Calculated properties

According to r²SCAN, Mn substituting for Al at the Σ7 (321)[-111] symmetric tilt grain boundary in CsCl-type RuAl (substituting on the most compressed Al site, one solute atom per 1.00 nm²) (remark: not checked against measurements) has a segregation energy from substitutional solution in the RuAl bulk (negative when the solute is bound) of 0.10 eV.